Calculated properties

Crystal & Space group & Functional & Result \\
\hline
MgTiTa$_{2}$N$_{4}$ & Pmma & r²SCAN & ρ$_{calc}$ 10.16 g/cm³; energy above the convex hull of competing phases -1 meV atom⁻¹; E$_{coh}$ 6.72 eV/atom; DOS(E$_{F}$) 0.06 per eV per atom \\
ordered Ge$_{0.75}$Si$_{0.25}$ & Pmma & r²SCAN & ρ$_{calc}$ 4.63 g/cm³; energy above the convex hull of competing phases 7 meV atom⁻¹; E$_{coh}$ 4.07 eV/atom \\